Calculated properties

Calculations on Ba2O6RuTi [P4/mmm] (ordered P4/mmm structure with 67% unlike-atom pairs) with PET-OMat-S (machine-learned potential) yield an E − E(Fm-3m ordering) of 9.029 meV per atom.